r2SCAN+U gives Mg10FeO11 in P-1 a main component Vzz of the EFG tensor at Fe of 17.7 ×10²¹ V/m² and an electric field gradient asymmetry η at the iron nucleus of 0.03.

r²SCAN gives Nb6FeAl2 in P-62m, no. 189 a product of resistivity and electron mean free path along the least favourable axis of 35.5 ×10⁻¹⁶ Ω m² and a charge-current spin polarization Pj of 9 %.

r²SCAN gives LaYNi2Ge2 in P-3m1 a hyperbolic window width of 0.00 eV and an average interband contribution to Im(ε) in the 800–2500 nm range of 35.

r²SCAN gives CaAuSi in P-6m2, no. 187 a bulk modulus of 69 GPa.

r²SCAN predicts that SrIrGaSn in R3m has a density of electronic states at εF of 0.63 per eV per atom.

r2SCAN shifted to the HSE06 gap gives Zn2SnGeAs4 in I-4, no. 82 a calculated absorption onset relative to the band gap of 0.06 eV, a direct optical absorption onset E_onset at 10 μm⁻¹ of 2.04 eV, an α_direct at λ = 589 nm of 13 per μm and a theoretical maximum power conversion efficiency of a 0.5 μm thick solar cell from direct absorption of 26.7 %.

r²SCAN predicts that SrCaAu6 in Pm-3, no. 200 has an unscreened plasma frequency of 5.50 eV, an rms electron group velocity at EF of 9.43 ×10⁵ m/s and an interconnect figure of merit ρλ of 15.9 ×10⁻¹⁶ Ω m².

r²SCAN gives In2HfF6 in P-3m1 a shear modulus of 8.8 GPa, a tensile modulus of 21.3 GPa, a Poisson's ratio of 0.20, a ρ_calc of 4.56 g cm⁻³, a bulk modulus (K) of 11.1 GPa and a universal elastic anisotropy (AU) of 0.98.

r²SCAN predicts that WPd2 in Immm, no. 71 has a ⟨q_Bader⟩(W) of 0.90 e and a ⟨q_Bader⟩(Pd) of -0.45 e.

r²SCAN predicts that MgPd4Bi in C2/m, no. 12 has a 4d-projected local density of states at the Fermi level per eV per palladium atom of 0.33, a 6s-projected local density of states at the Fermi level per eV per bismuth atom of 0.095 and a 6p-projected local density of states at the Fermi level per eV per bismuth atom of 0.60.

r²SCAN gives Zr9O2N4 in P-3c1, no. 165 a ⟨q_Bader⟩(Zr) of 1.18 e, a ⟨q_Bader⟩(O) of -1.49 e and a ⟨q_Bader⟩(N) of -1.92 e.

r²SCAN predicts that Zr2TaFe8Al in R3m, no. 160 has a zirconium 4d occupation number per atom of 3.3, a normalized first moment of the occupied Zr 4d projected density of states about EF of -2.46 eV, a tantalum 5d occupation number per atom of 4.0, a normalized first moment of the occupied Ta 5d projected density of states about EF of -2.52 eV, an iron 3d occupation number per atom of 6.8 and a normalized first moment of the occupied Fe 3d projected density of states about EF of -2.49 eV.